Simulation summary

| formula | space group | system | functional | remark | result |
|---|---|---|---|---|---|
| InScN2 | R-3m, No. 166 | -1.5% uniaxial strain along [0001] | DFT (PBEsol) | without LO-TO splitting | highest zone-center phonon frequency 586 cm⁻¹ |
| TmMg3 | Pm-3m, No. 221 | - | DFT (PBEsol) | - | density of states within about 0.2 eV of the Fermi level 2.929 states/eV per atom; mean Fermi velocity 1.498 10⁵ m/s; spin polarisation near the Fermi level -74.04 %; largest spin moment on one atom 1.289 μB |